{"formula": "double perovskite Ca₂AlTaO₆", "case": "temperature: 1300, phases: crystal", "xc": "r2SCAN", "V_cryst (AIMD, 1300 K) [Å³/atom]": 11.60}